DFT results

| Crystal | Space group | System | Theory | Remark | Result |
|---|---|---|---|---|---|
| amorphous indium gallium zinc oxide with an atomic ratio of In:Ga:Zn = 1:3:2 | - | nearest metal to an H on metal at interstitial H (charge -1) | LAK ΔSCF on r2SCAN geometries | not checked against measurements; a learned potential made the glass; without the cell's charged background, about 0.2 eV higher per unit of positive charge; some sites aren't minima in HSE06; some sites include a lasting rearrangement of the glass; most sites probably have a lower form | core-level Zn 2p binding-energy shift (relative to its element's mean in the defect-free film, mean over 14 sites where that is Zn) -0.07 eV; core-level Zn 2p binding-energy shift (relative to its element's mean in the defect-free film, lowest of 14 sites where that is Zn) -0.47 eV; core-level Zn 2p binding-energy shift (relative to its element's mean in the defect-free film, highest of 14 sites where that is Zn) 0.23 eV; core-level Zn 2p binding-energy shift (relative to its element's mean in the defect-free film, mean over the 11 sites where it's bonded to 3 O and 1 H) -0.02 eV; core-level Zn 2p binding-energy shift (relative to its element's mean in the defect-free film, mean over the 3 sites where it's bonded to 4 O and 1 H) -0.26 eV |
| tetragonal IrO2 (iridium oxide) | P4_2/mnm, No. 136 | Ag impurity, Δμi ≤ 0 and vacancy E_f ≥ 0 as the only bounds on the rich limits, no limits from other compounds | optB86b-vdW on r2SCAN geometries | not checked against measurements; this route is in doubt | equilibrium activation energy of diffusion as an interstitial, from its most stable site (Ir-rich) 3.02 eV; equilibrium activation energy of diffusion as an interstitial, from its most stable site (O-rich) 5.85 eV |
| cubic RuSi (ruthenium monosilicide) | Pm-3m, No. 221 | under negative hydrostatic pressure | r²SCAN | past the first instability in r2SCAN | shortest Ru-Si distance (among the unstrained crystal's neighbours, at the highest stress) 2.88 Å; longest Ru-Si distance (among the unstrained crystal's neighbours, at the highest stress) 2.88 Å; shortest Ru-Ru distance (among the unstrained crystal's neighbours, at the highest stress) 3.32 Å; longest Ru-Ru distance (among the unstrained crystal's neighbours, at the highest stress) 3.32 Å; shortest Si-Si distance (among the unstrained crystal's neighbours, at the highest stress) 3.32 Å; longest Si-Si distance (among the unstrained crystal's neighbours, at the highest stress) 3.32 Å |
| Nb4N3 | I4/mmm | dissolved Mn, rich limits set by the pure elements or spontaneous vacancies, ignoring other compounds | optB86b-vdW on r2SCAN geometries | the same calculation in r2SCAN missed its lab check | equilibrium activation energy of diffusion by Nb vacancies, from its most stable site (Nb-rich) 5.15 eV; equilibrium activation energy of diffusion by Nb vacancies, from its most stable site (N-rich) 3.14 eV |
| hexagonal Ti (titanium) | P6_3/mmc, No. 194 | isolated [0001] nanowire with a diameter of 0.79 nm, made, periodic cell containing 13 atoms | r²SCAN | - | share of the bulk's bonds lost in the ideal cut (bonds of up to 3.45 Å) 35 %; share of undercoordinated atoms in the ideal cut 92 % |
| O vacancy in amorphous In–Ta–O with a cation ratio In:Ta of 5:1 | - | site-averaged value | HSE06 (relaxed in HSE06) + transition-state theory with r2SCAN prefactors | a learned potential made the glass; not checked against measurements; leaves out hops that are too fast for the theory, which lowers the mean | log10 of the lowest-barrier hop's rate per second (charge +2, the vacancy moves, at 100 °C) 3.7; log10 of the lowest-barrier hop's rate per second (charge +2, the vacancy moves, at 250 °C) 6.3; log10 of the lowest-barrier hop's rate per second (charge +2, the vacancy moves, at 400 °C) 7.3 |
| Cu (copper) | Fm-3m, No. 225 | ordered substitutional alloy with Mg occupying 1/16 of the Cu sites, Cu15Mg (charge state 0, space group Im-3m) | r²SCAN | - | mean lattice constant a (of the host's cell) 3.609 Å |
| amorphous In-Zn oxide (In:Zn = 5:1) | - | In atom (bonded to 6 O at 2.10 to 2.34 Å), defect-free, quenched sample 5 | HSE06 on r2SCAN geometries | such values missed their lab check, which had only other elements; a learned potential made the glass | quadrupole coupling C_Q of ¹¹⁵In -111 MHz |